Relaxed structures from a DFT study of a free-standing (011) film of 12 cation layers cut from polar orthorhombic (Pca21) ZrO2; polar axis c, with 3 H2O taken up on each face and 1 × (H⁺ taken off on the positive face and H⁺ added on the negative face) per 38 Å² cell

They can include metastable forms, forms that only their symmetry keeps from distorting, and reference structures, such as a clean host or a free molecule. Many lattices were held, and may come from another functional. Learned potentials proposed many of the starting structures, and made any amorphous part.

A film (12 H, 54 O and 24 Zr atoms), relaxed in r2SCAN+rVV10:
90
Lattice="5.2732 0 0 0 7.1749 0 0 0 39" pbc="T T F"
H 5.038 3.392 6.993
O 5.213 3.905 7.783
H 4.759 5.447 7.779
O 4.466 6.37 8.046
H 3.472 6.381 8.171
H 2.358 0.538 8.553
O 1.981 6.829 8.692
H 2.767 4.536 9.105
O 4.046 1.604 9.51
Zr 0.223 0.101 9.763
O 1.332 1.934 9.796
Zr 5.211 3.378 9.759
O 3.223 4.327 9.929
O 0.658 5.183 10.391
Zr 2.825 1.709 11.281
O 3.966 6.948 11.287
O 1.331 0.152 11.625
Zr 2.398 5.43 11.579
O 4.555 2.812 11.725
O 1.903 3.369 12.167
O 3.853 5.181 13.128
Zr 5.047 7.085 13.191
O 3.278 1.029 13.41
Zr 0.167 3.597 13.365
O 1.227 5.493 13.404
O 0.645 1.565 14.008
O 4.023 3.38 14.935
Zr 2.797 5.256 15.001
Zr 2.459 1.775 15.104
O 1.396 3.668 15.21
O 4.577 6.429 15.213
O 1.947 6.943 15.761
O 3.857 1.574 16.716
Zr 5.098 3.445 16.793
Zr 0.156 7.162 16.908
O 1.221 1.856 17.005
O 3.32 4.637 17.015
O 0.676 5.146 17.534
O 4.032 6.951 18.511
Zr 2.789 1.647 18.573
Zr 2.458 5.357 18.703
O 1.396 0.052 18.797
O 4.567 2.833 18.805
O 1.933 3.344 19.323
O 3.853 5.147 20.305
Zr 5.097 7.019 20.368
Zr 0.153 3.552 20.5
O 3.32 1.036 20.594
O 1.215 5.422 20.591
O 0.678 1.54 21.117
O 4.036 3.349 22.105
Zr 2.786 5.213 22.162
Zr 2.463 1.751 22.286
O 1.399 3.616 22.384
O 4.562 6.408 22.386
O 1.935 6.915 22.901
O 3.852 1.55 23.894
Zr 5.096 3.41 23.974
Zr 0.153 7.123 24.07
O 1.213 1.814 24.179
O 3.314 4.599 24.187
O 0.68 5.115 24.688
Zr 2.784 1.625 25.746
O 4.026 6.908 25.66
Zr 2.445 5.293 25.873
O 4.56 2.816 25.996
O 1.395 7.173 25.972
O 1.925 3.312 26.504
O 3.855 5.149 27.496
Zr 5.092 6.981 27.489
O 3.335 0.993 27.733
Zr 0.108 3.476 27.768
O 1.184 5.36 27.808
O 0.682 1.477 28.263
O 3.912 3.268 29.208
Zr 2.764 5.046 29.286
Zr 2.475 1.728 29.399
O 1.415 3.514 29.603
O 4.505 6.406 29.607
H 0.88 6.687 30.008
O 1.847 6.858 30.03
H 4.299 7.086 30.281
H 0.374 3.44 31.018
O 3.5 1.376 31.183
O 3.125 4.815 31.527
H 3.968 4.267 31.728
H 3.098 0.728 31.772
H 4.665 2.518 31.759
O 5.201 3.341 31.887
H 2.401 4.391 32.007

A film (12 H, 54 O and 24 Zr atoms), relaxed in r2SCAN+rVV10:
90
Lattice="5.2732 0 0 0 7.1749 0 0 0 39" pbc="T T F"
H 0.263 3.565 7.014
O 0.079 4.045 7.821
H 4.615 5.539 7.82
O 4.354 6.443 8.141
H 1.634 5.695 8.309
H 3.349 6.489 8.28
O 1.83 6.606 8.578
H 3.251 1.563 8.699
O 3.953 1.624 9.359
Zr 0.274 0.114 9.794
O 1.278 1.923 9.777
Zr 5.142 3.513 9.796
O 3.273 4.192 10.119
O 0.644 5.19 10.504
O 3.996 6.99 11.229
Zr 2.785 1.77 11.35
Zr 2.494 5.38 11.529
O 1.389 0.162 11.599
O 4.684 2.592 11.726
O 1.963 3.336 12.296
O 3.907 5.162 13.084
Zr 5.082 7.085 13.159
O 3.268 0.981 13.409
Zr 0.171 3.587 13.369
O 1.259 5.496 13.39
O 0.641 1.537 14.041
O 4.014 3.37 14.908
Zr 2.799 5.257 14.965
Zr 2.461 1.767 15.098
O 1.382 3.667 15.195
O 4.587 6.407 15.185
O 1.961 6.926 15.767
O 3.861 1.566 16.697
Zr 5.095 3.44 16.778
Zr 0.157 7.152 16.883
O 1.224 1.85 16.987
O 3.313 4.622 16.988
O 0.668 5.136 17.525
O 4.033 6.942 18.487
Zr 2.789 1.637 18.555
Zr 2.46 5.35 18.679
O 1.395 0.044 18.776
O 4.569 2.823 18.785
O 1.937 3.336 19.304
O 3.856 5.139 20.281
Zr 5.1 7.01 20.344
Zr 0.157 3.546 20.479
O 3.322 1.026 20.573
O 1.218 5.415 20.57
O 0.68 1.532 21.094
O 4.039 3.341 22.082
Zr 2.789 5.206 22.138
Zr 2.465 1.744 22.264
O 1.402 3.609 22.362
O 4.565 6.4 22.364
O 1.937 6.908 22.879
O 3.855 1.543 23.872
Zr 5.099 3.402 23.951
Zr 0.156 7.115 24.047
O 1.215 1.806 24.157
O 3.316 4.592 24.164
O 0.682 5.108 24.665
O 4.028 6.901 25.638
Zr 2.786 1.618 25.724
Zr 2.447 5.285 25.85
O 1.397 7.165 25.95
O 4.56 2.81 25.973
O 1.925 3.304 26.481
O 3.854 5.142 27.473
Zr 5.093 6.974 27.467
O 3.336 0.988 27.711
Zr 0.107 3.469 27.744
O 1.184 5.352 27.785
O 0.682 1.471 28.24
O 3.912 3.262 29.185
Zr 2.763 5.04 29.263
Zr 2.476 1.722 29.376
O 1.415 3.507 29.581
O 4.505 6.399 29.584
H 0.879 6.682 29.986
O 1.847 6.852 30.006
H 4.298 7.08 30.258
H 0.373 3.434 30.996
O 3.501 1.37 31.16
O 3.124 4.809 31.505
H 3.098 0.722 31.748
H 4.664 2.512 31.737
H 3.967 4.261 31.706
O 5.199 3.335 31.865
H 2.401 4.386 31.986
